Calculated properties

PET-MAD-S 1.6 (machine-learned potential) gives neutral antisite Pt on the Bi sublattice (Pt_Bi) in BiPt5Si (space group P4/mmm) (28-atom cell, from the pure elements) a formation enthalpy of 0.42 eV. r2SCAN predicts that a neutral B vacancy (V_B) in B2FeTa2 (space group P4/mbm) (30-atom cell, from the pure elements) (remark: doubtful: it includes the strain energy of another functional's geometry) has a formation enthalpy of 2.98 eV. PET-MAD-S 1.6 (machine-learned potential) gives a neutral Pd vacancy in Ca2Pd3Ga (space group R-3m) (24-atom cell, from the pure elements) a formation enthalpy of 2.06 eV. r2SCAN gives a neutral N vacancy in Mn3AuN (space group Pm-3m) (35-atom cell, from the pure elements) (remark: not the ground state) a formation enthalpy of 2.56 eV. LDA predicts that a neutral N vacancy (V_N) (next to 5 Ti and 1 Zr) in N2Ti3Zr (space group Amm2) (24-atom cell, from the pure elements) (remark: doubtful: it includes the strain energy of another functional's geometry) has a formation enthalpy of 5.27 eV. HSE06 predicts that a neutral Ru vacancy (V_Ru) in Co2RuTa (space group I4/mmm) (32-atom cell, from the pure elements) (remark: doubtful: it includes the strain energy of another functional's geometry) has a formation enthalpy of 2.47 eV. PET-MAD-S 1.6 (machine-learned potential) gives a neutral Al self-interstitial (Al_i) in AlInSb2 (space group Pm) (48-atom cell, from the pure elements) a formation enthalpy of 1.70 eV. PET-OMAD-S (machine-learned potential) gives a neutral Se vacancy (V_Se) (site 1 of 3) in Cd3SSe3Zn (space group Pm) (32-atom cell, from the pure elements) a formation enthalpy of 2.13 eV. r2SCAN+D3(BJ)-ATM gives neutral C in an interstitial position (C_i) in NbTaW6 (space group Cmmm) (32-atom cell, from the pure elements) a formation enthalpy of 1.08 eV. MACE-MPA-0+D3(BJ) (machine-learned potential) predicts that a neutral C vacancy (site 3 of 3) in GeSi2C3 (space group Cm) (54-atom cell, from the pure elements) has a formation enthalpy of 0.72 eV. AM05 predicts that a neutral In self-interstitial (In_i) in GaInP2 (space group Cm) (32-atom cell, from the pure elements) (remark: doubtful: it includes the strain energy of another functional's geometry) has a formation enthalpy of 3.48 eV. PBEsol gives a neutral K vacancy (V_K) in As2KPb2Rb (space group P3m1) (24-atom cell, from the pure elements) a formation enthalpy of 1.83 eV. SevenNet-0 (machine-learned potential) predicts that a neutral Rh vacancy (V_Rh) in MgRhY2 (space group P4/mmm) (32-atom cell, from the pure elements) has a formation enthalpy of 2.03 eV. r2SCAN+D3(BJ) predicts that a neutral P vacancy (site 3 of 8) in In3Al5P8 (space group R3m) (48-atom cell, from the pure elements) (remark: doubtful: it includes the strain energy of another functional's geometry) has a formation enthalpy of 2.98 eV. r2SCAN predicts that a neutral As-on-N antisite (next to 4 Al) in Ga2Al4N3As3 (space group P3m1) (36-atom cell, from the pure elements) has a formation enthalpy of 0.90 eV. PET-OMat-S (machine-learned potential) predicts that a neutral Ta vacancy (V_Ta) in Al2TaTi (space group P4/mmm) (32-atom cell, from the pure elements) has a formation enthalpy of 1.28 eV. HSE06 gives a neutral Mg self-interstitial (Mg_i) in Mg4Pd2Sn5 (space group P2/m) (33-atom cell, from the pure elements) (remark: doubtful: it includes the strain energy of another functional's geometry) a formation enthalpy of 0.81 eV. SevenNet-l3i5 (machine-learned potential) gives a neutral Sn-on-Pb antisite (next to 6 Se) in Pb2Sn8Se5Te5 (space group P1) (40-atom cell, from the pure elements) a formation enthalpy of 0.31 eV. r2SCAN+D4 gives a neutral Ga vacancy (V_Ga) (next to 3 P and 1 S) in Ga3In2P3S3 (space group Pm) (33-atom cell, from the pure elements) (remark: doubtful: it includes the strain energy of another functional's geometry) a formation enthalpy of 4.45 eV. r2SCAN gives a neutral Au vacancy (site 3 of 3) in Ca2MgAu4Ga3 (space group P-4m2) (30-atom cell, from the pure elements) a formation enthalpy of 1.70 eV. HSE06 predicts that a neutral Se vacancy (V_Se) (site 2 of 5) in a sheet of Mo4NbSSe9 (30-atom cell, from the pure elements) (remark: doubtful: it includes the strain energy of another functional's geometry) has a formation enthalpy of 2.91 eV. PET-OMAD-S (machine-learned potential) gives neutral antisite Pt on the Bi sublattice (Pt_Bi) in Bi2PtSc6 (space group P31m) (27-atom cell, from the pure elements) a formation enthalpy of -0.22 eV. rev-vdW-DF2 predicts that a neutral S vacancy (V_S) (next to 3 Hf) in HfPtS4 (space group P-3m1) (24-atom cell, from the pure elements) has a formation enthalpy of 4.22 eV. HSE06 predicts that neutral antisite W on the Nb sublattice (W_Nb) (site 2 of 5) in Nb14WZn (space group P4/mmm) (32-atom cell, from the pure elements) (remark: doubtful: it includes the strain energy of another functional's geometry) has a formation enthalpy of 0.15 eV. PBEsol gives a neutral Ni vacancy (V_Ni) (13-fold site) in Ni5Si2 (space group Cccm) (28-atom cell, Si-rich) (remark: doubtful: it relaxed to a cell whose proportions differ from the given one's by over 8%) a formation enthalpy of 0.69 eV. r2SCAN gives a neutral O vacancy (V_O) in rhombohedral perovskite lanthanum cobaltite (40-atom cell, from the pure elements) (remark: doubtful: the cells may be in different spin or electronic states, so their differences needn't come from the stated change) a formation enthalpy of 3.78 eV. PBEsol gives a neutral Np self-interstitial (Np_i) in neptunium diarsenide (NpAs2) (space group P4/nmm) (24-atom cell, Np-rich) a formation enthalpy of 2.39 eV. LDA gives a neutral vanadium vacancy (Vac_V) (site 1 of 5) in Al3MnV12 (space group Pmmm) (32-atom cell, from the pure elements) (remark: doubtful: it includes the strain energy of another functional's geometry) a formation enthalpy of 3.54 eV. rev-vdW-DF2 predicts that a neutral Se vacancy (site 2 of 2) in Pb6S2Se3Te (space group P-3m1) (36-atom cell, from the pure elements) (remark: doubtful: it includes the strain energy of another functional's geometry) has a formation enthalpy of 2.35 eV. PBEsol gives a neutral Li vacancy in Li6PO5Cl (space group F-43m) (52-atom cell, from the pure elements) a formation enthalpy of 4.69 eV. PBEsol gives a neutral N vacancy (V_N) in c-zirconium(IV) nitride (28-atom cell, Zr-rich) a formation enthalpy of -0.17 eV. PBEsol predicts that neutral antisite Li on the Ru sublattice (Li_Ru) in Ca2LiO6Ru (space group P21/c) (40-atom cell, from the pure elements) has a formation enthalpy of 6.49 eV.